PBE gives trigonal ordered CuIn$_{0.5}$Al$_{0.5}$Se$_2$ in P-3m1 a mass density of 4.856 g/cc, a mean nearest-neighbour distance of 2.375 Å, a lattice parameter a of 3.956 Å, a length of lattice vector c of 14.75 Å and an average distance from the Se site to the atoms in its nearest-neighbour shell of 2.489 Å.
LDA gives cubic InCe$_3$ in Pm-3m a mass density of 8.954 g/cc, a mean nearest-neighbour distance of 3.274 Å, a lattice parameter a of 4.630 Å and an average In-site bond length (12 nearest neighbors) of 3.274 Å.
PBE gives PdS2 in I41/amd a mass density of 4.285 g/cc, a mean nearest-neighbour distance of 2.347 Å, a lattice parameter a of 4.656 Å, a length of lattice vector c of 12.20 Å and an average S-site bond length (3 nearest neighbors) of 2.403 Å. In the lab, PdS2 (orthorhombic, Pbca) shows a density of 4.71 g/cm³.
PBE predicts that rock-salt PbTe in Fm-3m (+2% uniaxial strain along [001]) has a mass density of 7.707 g/cc, a mean nearest-neighbour distance of 3.281 Å, a shortest Te–neighbor distance in the first coordination shell of 3.281 Å, a longest Te–neighbour distance in the first coordination sphere of 3.350 Å and an average lateral strain of -0.108 %. As measured, unstrained PbTe (cubic, Fm-3m) has a density of 8242 kg/m³ (300 K).
PBEsol gives trigonal MoAlN$_2$ in P-3m1 a mass density of 6.881 g/cc, a mean nearest-neighbour distance of 2.054 Å, a lattice parameter a of 2.825 Å, a length of lattice vector c of 5.272 Å and an average Al-site bond length (6 nearest neighbors) of 2.007 Å.
PBE predicts that rhombohedral elemental bismuth in R-3m has a mass density of 9.427 g/cc, a mean nearest-neighbour distance of 3.108 Å, a lattice parameter a of 4.586 Å, a length of lattice vector c of 12.13 Å and a minimum distance from Bi to any other atom of 3.108 Å. Experiment gives it a density of 9.8 g/cm³ (rhombohedral, 298 K) and a = 4.55 Å (hexagonal axes).
r²SCAN gives gallium(III) phosphide (GaP) a mass density of 4.125 g/cc, a mean nearest-neighbour distance of 2.361 Å, a lattice parameter a of 5.453 Å and an average Ga-site bond length (4 nearest neighbors) of 2.361 Å. As measured, it has a density of 4138 kg/m³ (zincblende, 298 K) and a = 5.47 Å (zincblende, 298 K).
PBEsol gives cubic ordered Hf$_{0.25}$Zr$_{0.75}$C in Pm-3m (+1.2% biaxial strain parallel to (110)) a mass density of 8.099 g/cc, a mean nearest-neighbour distance of 2.333 Å, a shortest C–neighbor distance in the first coordination shell of 2.333 Å, a longest C–neighbour distance in the first coordination sphere of 2.355 Å and a lattice strain perpendicular to the (110) planes of -0.629 %.
PBEsol predicts that trigonal PbGe$_2$ in P3m1 has a mass density of 7.016 g/cc, a mean nearest-neighbour distance of 2.591 Å, a lattice parameter a of 4.024 Å, a length of lattice vector c of 23.79 Å and an average Pb-site bond length (4 nearest neighbors) of 3.024 Å.
rev-vdW-DF2 predicts that trigonal HfPbCO in P3m1 (at 6 gigapascals) has a mass density of 9.868 g/cc, a mean nearest-neighbour distance of 2.132 Å and a volumetric strain of -6.195 %.
PBEsol predicts that zinc(II) selenide (ZnSe) (+2.4% biaxial strain parallel to (001)) has a mass density of 5.256 g/cc, a mean nearest-neighbour distance of 2.457 Å, a shortest Se–neighbor distance in the first coordination shell of 2.457 Å, a longest Se–neighbour distance in the first coordination sphere of 2.457 Å and a lattice strain perpendicular to the (001) planes of -2.934 %. In the lab, unstrained ZnSe (cubic, F-43m) shows a density of 5.26 g/cm³.
rVV10 gives monoclinic ZnMnCl$_2$Br$_2$ in C2/m a mass density of 3.958 g/cc, a mean nearest-neighbour distance of 2.560 Å, a lattice parameter a of 12.30 Å, a b-axis lattice constant of 3.766 Å, a length of lattice vector c of 6.442 Å and a ∠(a, c) of the conventional cell of 99.20 degrees.
PBE gives orthorhombic ordered Si$_{0.5}$Sn$_{0.5}$O$_2$ in Pmn2$_1$ a mass density of 5.700 g/cc, a mean nearest-neighbour distance of 1.875 Å, a lattice parameter a of 2.987 Å, a b-axis lattice constant of 9.188 Å, a length of lattice vector c of 4.475 Å and an average Si-site bond length (6 nearest neighbors) of 1.855 Å.
PBE predicts that HfTiS4 in P-4m2 has a mass density of 5.037 g/cc, a mean nearest-neighbour distance of 2.480 Å, a lattice parameter a of 4.306 Å, a length of lattice vector c of 6.304 Å and an average S-site bond length (2 nearest neighbors) of 2.480 Å.
PBE gives orthorhombic GaLuSb in Imma a mass density of 8.231 g/cc, a mean nearest-neighbour distance of 2.808 Å, a lattice parameter a of 4.951 Å, a b-axis lattice constant of 7.726 Å, a length of lattice vector c of 7.731 Å and an average Sb-site bond length (12 nearest neighbors) of 3.331 Å.
r²SCAN gives orthorhombic Mo$_3$Nb in Cmmm a mass density of 9.767 g/cc, a mean nearest-neighbour distance of 2.723 Å, a lattice parameter a of 3.184 Å, a b-axis lattice constant of 4.514 Å, a length of lattice vector c of 9.009 Å and an average distance from the Mo site to the atoms in its nearest-neighbour shell of 2.897 Å.